Computed values

According to DFT-PBEsol, tetragonal ordered Hf$_{0.8}$Ti$_{0.2}$N [I4/m] has a bulk modulus of 281 GPa.

According to DFT-HSE06, the (110) facet of cubic AuInSb [F$\bar{4}$3m] (7.1 Å film) has a computed band gap of 0.00 eV.

At the DFT-PBEsol level, tetragonal Ca$_2$RhIr$_3$Sn$_4$ [P$\bar{4}$m2] shows a density of states within about 0.4 eV of the Fermi level of 0.490 states/eV per atom.

According to DFT-HSE06, the (11-20) surface of NbCuSe2 [P63mc] (5.3 Å film) has a computed band gap of 0.00 eV.